First-principles data

Q: What does r2SCAN give for an O atom (bonded to 1 In, 1 Ga and 1 Zn; 3.41 Å from the defect) at interstitial H (charge -1; as a hydroxyl; nearest metals Zn at 2.4 Å, Zn at 2.5 Å, Ga at 2.5 Å, Zn at 2.9 Å and Zn at 3.1 Å) in non-crystalline InGaZnO₄ formed by cooling at 270 kelvin per picosecond (remark: such values missed their lab check; a learned potential made the glass; metals trap two of the electrons, and in HSE06 such forms are almost never as stable as charge +1)?
A: The C_Q(¹⁷O) is 4.52 MHz and the ηQ is 0.59.

Task: estimate the LAK on r2SCAN geometries result for an O atom (bonded to 3 In at 2.07 to 2.10 Å) in amorphous In-Ga oxide (In:Ga = 2:1) (defect-free, quenched sample 2) (remark: such values missed their lab check; a learned potential made the glass).
Answer: C_Q(¹⁷O) 2.87 MHz

Q: What does HSE06 on r2SCAN geometries give for an O atom (bonded to 3 In and 1 Ga; 3.23 Å from the defect) at an O vacancy holding one H (charge +1; as H on metal; the missing O was bonded to 2 In and 2 Zn; nearest metals Zn at 2.0 Å, In at 2.2 Å, Zn at 2.2 Å, In at 2.3 Å and Ga at 3.7 Å) in a-In–Ga–Zn–O with cation ratio In:Ga:Zn = 5:1:6 (remark: such values missed their lab check; a learned potential made the glass)?
A: The C_Q(¹⁷O) is 2.93 MHz.

Task: estimate the LAK on r2SCAN geometries result for an O atom (bonded to 2 In and 1 Zn; 3.62 Å from the defect) at interstitial H (charge +1; as a hydroxyl; nearest metals Ga at 2.4 Å, Zn at 2.4 Å, Zn at 2.6 Å, Ga at 3.2 Å and Zn at 3.4 Å) in a-In–Ga–Zn–O with cation ratio In:Ga:Zn = 1:3:6 (remark: such values missed their lab check; a learned potential made the glass).
Answer: C_Q(¹⁷O) 5.44 MHz

Q: What does r2SCAN give for an O atom (bonded to 2 Ga and 1 Zn; to 3 Ga without the defect; 2.78 Å from the defect) at an O vacancy (charge +2; the missing O was bonded to 2 Ga and 1 Zn; nearest metals Zn at 2.1 Å, Ga at 2.7 Å, Ga at 2.9 Å, Ga at 3.3 Å and Ga at 3.3 Å) in a-In–Ga–Zn–O with cation ratio In:Ga:Zn = 1:2:1 (remark: such values missed their lab check; a learned potential made the glass; includes a lasting rearrangement of the glass)?
A: The C_Q(¹⁷O) is 4.03 MHz and the ηQ is 0.63.

Task: estimate the r2SCAN result for an O atom (bonded to 4 In at 2.10 to 2.31 Å) (the lower in coupling of 2 such) in amorphous In-Ga mixed oxide with a molar In-to-Ga ratio of 3:1 (melt-quench model no. 4, without defects) (remark: such values missed their lab check; a learned potential made the glass).
Answer: C_Q(¹⁷O) -2.19 MHz and ηQ 0.61

Q: What does LAK on r2SCAN geometries give for an O atom (bonded to 2 In and 1 Zn; 3.73 Å from the defect) at interstitial H (charge -1; as a hydroxyl; nearest metals Ga at 2.3 Å, Ga at 2.8 Å, In at 2.9 Å, Zn at 2.9 Å and In at 3.3 Å) in amorphous In-Ga-Zn oxide (In:Ga:Zn = 2:2:1) (remark: such values missed their lab check; a learned potential made the glass; metals trap two of the electrons, and in HSE06 such forms are almost never as stable as charge +1; includes a lasting rearrangement of the glass)?
A: The C_Q(¹⁷O) is 4.78 MHz.

Q: What does HSE06 on r2SCAN geometries give for an O atom (bonded to 3 Ga at 1.89 to 1.94 Å) in amorphous Ga₂O₃ (melt-quench model no. 1, without defects) (remark: such values missed their lab check; a learned potential made the glass)?
A: The C_Q(¹⁷O) is 5.77 MHz.

Task: estimate the HSE06 on r2SCAN geometries result for an O atom (bonded to 2 In, 1 Ga and 1 Zn; 2.62 Å from the defect) at interstitial H (charge -1; as H on metal; nearest metals In at 1.8 Å, Zn at 2.2 Å, Zn at 2.9 Å, Zn at 2.9 Å and Ga at 3.1 Å) in a-In–Ga–Zn–O with cation ratio In:Ga:Zn = 1:3:2 (remark: such values missed their lab check; a learned potential made the glass; usually not the lowest form at this charge; includes a lasting rearrangement of the glass).
Answer: C_Q(¹⁷O) 3.20 MHz

Q: What does r2SCAN give for an O atom (bonded to 3 In and 1 Ga at 1.84 to 2.36 Å) in amorphous In-Ga mixed oxide with a molar In-to-Ga ratio of 1:1 (melt-quench model no. 2, without defects) (remark: such values missed their lab check; a learned potential made the glass)?
A: The C_Q(¹⁷O) is 2.70 MHz and the ηQ is 0.66.

Task: estimate the LAK on r2SCAN geometries result for an O atom (bonded to 2 In, 1 Ga and 1 Zn; 3.63 Å from the defect) at interstitial H (charge -1; as a hydroxyl; nearest metals Zn at 2.1 Å, Zn at 2.3 Å, Ga at 2.3 Å, In at 2.7 Å and In at 3.0 Å) in a-In–Ga–Zn–O with cation ratio In:Ga:Zn = 2:1:1 (remark: such values missed their lab check; a learned potential made the glass; it may ionize in a larger cell; metals trap two of the electrons, and in HSE06 such forms are almost never as stable as charge +1).
Answer: C_Q(¹⁷O) -2.31 MHz

Task: estimate the HSE06 on r2SCAN geometries result for an O atom (bonded to 2 In and 2 Zn; 3.48 Å from the defect) at an O vacancy (charge +2; the missing O was bonded to 3 In and 1 Zn; nearest metals Zn at 2.1 Å, In at 2.2 Å, In at 2.5 Å, In at 2.7 Å and Zn at 3.4 Å) in amorphous In-Zn mixed oxide with a molar In-to-Zn ratio of 1:1 (remark: such values missed their lab check; a learned potential made the glass).
Answer: C_Q(¹⁷O) -1.45 MHz

Task: estimate the r2SCAN result for an O atom (bonded to 2 In and 2 Ga at 1.98 to 2.19 Å) in a-In–Ga–Zn–O with cation ratio In:Ga:Zn = 3:2:1 (melt-quench model no. 1, without defects) (remark: such values missed their lab check; a learned potential made the glass).
Answer: C_Q(¹⁷O) 3.25 MHz and ηQ 0.53

Task: estimate the r2SCAN result for an O atom (bonded to 3 In; 3.62 Å from the defect) at an O vacancy (charge 0; the missing O was bonded to 4 In; nearest metals In at 1.6 Å, In at 1.8 Å, In at 2.2 Å, In at 2.5 Å and In at 3.6 Å) in amorphous In₂O₃ (remark: such values missed their lab check; a learned potential made the glass).
Answer: C_Q(¹⁷O) 4.83 MHz and ηQ 0.59

Task: estimate the LAK on r2SCAN geometries result for an O atom (bonded to 1 In, 1 Ga and 1 Zn; 3.16 Å from the defect) at interstitial H (charge -1; as a hydroxyl; nearest metals In at 2.5 Å, In at 2.6 Å, In at 2.8 Å, Zn at 2.8 Å and Ga at 3.0 Å) in a-In–Ga–Zn–O with cation ratio In:Ga:Zn = 1:1:2 (remark: such values missed their lab check; a learned potential made the glass; metals trap two of the electrons, and in HSE06 such forms are almost never as stable as charge +1; includes a lasting rearrangement of the glass).
Answer: C_Q(¹⁷O) 4.56 MHz

Q: What does r2SCAN give for an O atom (bonded to 4 Zn; to 1 In and 3 Zn without the defect; 3.36 Å from the defect) at interstitial H (charge -1; as a hydroxyl; nearest metals Zn at 2.5 Å, In at 2.5 Å, Zn at 2.6 Å, Zn at 2.6 Å and In at 2.7 Å) in a-In–Ga–Zn–O with cation ratio In:Ga:Zn = 1:1:4 (remark: such values missed their lab check; a learned potential made the glass; it may ionize in a larger cell; metals trap two of the electrons, and in HSE06 such forms are almost never as stable as charge +1; includes a lasting rearrangement of the glass)?
A: The C_Q(¹⁷O) is 3.54 MHz and the ηQ is 0.39.